Simulation summary

With DFT (PBEsol), we obtain for the (0 1 0) facet of Cs2ZnSi [Cmcm, #63] (d_slab = 19.4 Å) a workfunction of 2.1 eV.
Calculations on the (0 0 1) facet of Gd2ZrO5 [Cmcm, #63] (d_slab = 5.4 Å) with DFT (PBEsol) yield an EA of 1.5 eV.
With PET-OMat-S (machine-learned potential), we obtain for iron replacing chromium in chrome carbide [R-3c, #167] (1/24 substitution) a substitution energy of 0.6 eV.
With DFT (PBEsol), we obtain for a neutral hydrogen vacancy (site 2 of 2) in Sr2NiH5 [I4mm, #107] (32 atoms per supercell, pure elements as reference) a formation energy E_f of 0.6 eV.
With DFT (r2SCAN), we obtain for the (1 0 0) facet of BeCu2Br4 [I-42m, #121] (d_slab = 14.0 Å) an EA of 3.2 eV.
With hybrid DFT (HSE06), we obtain for the (11-20) facet of Rb2LiAlF6 [P-3m1, #164] (d_slab = 11.7 Å) an ionization energy of 8.7 eV.
Calculations on a neutral iridium vacancy in V6IrGe [Pm-3, #200] (32 atoms per supercell, pure elements as reference) with DFT (LDA) (remark: doubtful: it includes the strain energy of another functional's geometry) yield a formation energy E_f of 5.4 eV.
With DFT (r2SCAN), we obtain for the (0 0 1) facet of Rh4Pd [Immm, #71] (d_slab = 13.5 Å) a workfunction of 4.8 eV.
Calculations on RuPt5Pd4 [P4/mmm, #123] with DFT (PBEsol) yield a stiffness matrix element C33 of 329.4 GPa, a stiffness matrix element C44 of 97.25 GPa, a Poisson's ratio (Voigt–Reuss–Hill average) of 0.350, an isotropic aggregate VP of 4.676 km s⁻¹, a polycrystalline transverse sound velocity of 2.249 km s⁻¹ and a θD^el of 307.8 K.
Calculations on the (10-10) facet of Sr2Au3Al6 [P-62m, #189] (d_slab = 6.9 Å) with SG4 (remark: doubtful) yield a density of states within about 0.2 eV of the Fermi energy of 0.598 states/eV per atom.
Calculations on Hf substituting for Zr in a sheet of ZrTiS4 (1 in 6) with DFT (r2SCAN) yield an EA of 5.7 eV.
With N12, we obtain for IrGe4 [P3121, #152] a density of states within about 0.4 eV of the Fermi energy of 0.253 states/eV per atom.